Calculated properties

## TaNbO5 (Pm), neutral O vacancy (next to 2 Ta), 28-atom cell
DFT-PBEsol results
average outward displacement of the defect's nearest neighbors: 0.071 Å
maximum host-atom displacement Δr_max: 0.294 Å